DFT results

According to r2SCAN+U, UMg₂Li₃O₆ (C2/m) has a hole effective mass at 2° from the c axis of 25 m₀.

According to r2SCAN+rVV10, PtKCsS₂ (Imm2) has a mh* (∥ a) of 0.81 m₀, a mh* (∥ b) of 1.1 m₀ and a hole effective mass along [001] of 3.4 m₀.